Calculated properties

- aqueous [Ti(HCO3)(OH)3(H2O)2], octahedral, singlet, ligand bound by 1 O, protonated at O; ligand, in any protonation state: carbonate: B3LYP-D4/C-PCM with 12 explicit outer waters mean bond length from Ti to the ligand's O 2.063 Å, mean bond length from Ti to hydroxide 1.851 Å, mean bond length from Ti to water 2.157 Å, number of hydrogen bonds donated to the outer waters 7, number of hydrogen bonds accepted from the outer waters 4